Computed values

[PBEsol] monoclinic Ru3FeP4 (C2): average distance d_avg from Ru to the 6 nearest atoms = 2.399 Å, average distance d_avg from Fe to the 6 nearest atoms = 2.331 Å
[PBEsol] monoclinic RuFe3P4 (C2): average distance d_avg from Ru to the 6 nearest atoms = 2.346 Å, average distance d_avg from Fe to the 6 nearest atoms = 2.296 Å